formula & symmetry & system & theory & mean lattice thermal conductivity at 300 K by the Boltzmann equation in PBEsol, with one element's mass changed [W/(m K)] & lattice thermal conductivity in its best direction at 300 K by the Boltzmann equation in PBEsol, with one element's mass changed [W/(m K)] & lattice thermal conductivity in its worst direction at 300 K by the Boltzmann equation in PBEsol, with one element's mass changed [W/(m K)] & ratio of the best direction's lattice thermal conductivity to the worst's at 300 K by the Boltzmann equation in PBEsol, with one element's mass changed & mean lattice thermal conductivity with one isotope of each element at 300 K by the Boltzmann equation in PBEsol, with one element's mass changed [W/(m K)] & mean width of the phonons, as a share of their frequency, at 300 K by the Boltzmann equation in PBEsol, with one element's mass changed [%] \\
\hline
AgAlTe$_2$ & #122 & temperature: 300, grain: 20, mass of: Ag, mass: 6.9 & Boltzmann equation in PBEsol, with Ag's mass set to 6.9 & 5.01 & 5.27 & 4.48 & 1.18 & 5.11 & 2.05 \\